DFT results

With r2SCAN+rVV10, we obtain for downeyite (selenious anhydride) a total magnetic moment per atom of 0.00 μB per atom.
Calculations on monoclinic Li2Pt3O7 in C2/m, No. 12 with r2SCAN yield a total magnetic moment per atom of 0.00 μB per atom.
Calculations on orthorhombic CrMnB2 in Pmc21, No. 26 with PBE yield a total magnetic moment per atom of 0.55 μB per atom.
With PBE, we obtain for trigonal Ta5WC3 in P31m, No. 157 a total magnetic moment per atom of 0.00 μB per atom.
Calculations on orthorhombic Cs2SnO2S in Cmcm, No. 63 with PBE yield a total magnetic moment per atom of 0.00 μB per atom.
Calculations on tetragonal Cd2GeS4 in I-4, No. 82 with HSEsol yield a total magnetic moment per atom of 0.00 μB per atom.
With r2SCAN, we obtain for cubic Li4Mg12ZrAl12 in I-43m, No. 217 a total magnetic moment per atom of 0.00 μB per atom.
Calculations on tetragonal GdPa4N5 in P4/nmm, No. 129 with r2SCAN yield a total magnetic moment per atom of 0.00 μB per atom.
With r2SCAN, we obtain for monoclinic K2CaPbO4 in C2/m, No. 12 a total magnetic moment per atom of 0.00 μB per atom.
Calculations on tetragonal Ca4Ga3 in P4/mmm, No. 123 with r2SCAN yield a total magnetic moment per atom of 0.13 μB per atom.
Calculations on hexagonal RbNa2Cd3As3 in P63/mcm, No. 193 with r2SCAN yield a total magnetic moment per atom of 0.00 μB per atom.
With r2SCAN, we obtain for K3Fe5O10 in Cm a total magnetic moment per atom of 0.17 μB per atom.
Calculations on orthorhombic CsLiMgI4 in I222, No. 23 with r2SCAN+rVV10 yield a total magnetic moment per atom of 0.00 μB per atom.
With r2SCAN, we obtain for hexagonal Mn2SnSb in P63/mmc, No. 194 a total magnetic moment per atom of 0.00 μB per atom.
With r2SCAN, we obtain for orthorhombic Na2CoCrO4 in Imma, No. 74 a total magnetic moment per atom of 0.00 μB per atom.
With r2SCAN+rVV10, we obtain for orthorhombic RbLiBeO2 in Pbcm, No. 57 a total magnetic moment per atom of 0.00 μB per atom.